First-principles data

Task: estimate the transition-state theory on HSE06-D3(BJ)//r2SCAN+rVV10 with a ωB97M-V cluster correction result for the reaction O-InMe2* + tBuOH → O-InMe(OtBu)* + CH4 (co-reactant's ligand exchange; following O-H* + InMe3 → O-InMe2* + CH4; the grafted In is bonded to one O and one OH of the surface) on α-cristobalite SiO2(101) with 4.9 single silanols per nm² (1.63 nm² cell) (remark: r2SCAN+rVV10 missed its lab check on barriers).
Answer: log10 of the first-order rate constant in s⁻¹ for barrier crossing from the adsorbed state at 100 °C -3.7, log10 of the first-order rate constant in s⁻¹ for barrier crossing from the adsorbed state at 200 °C -0.1, log10 of the first-order rate constant in s⁻¹ for barrier crossing from the adsorbed state at 300 °C 2.2 and log10 of the first-order rate constant in s⁻¹ for barrier crossing from the adsorbed state at 400 °C 3.9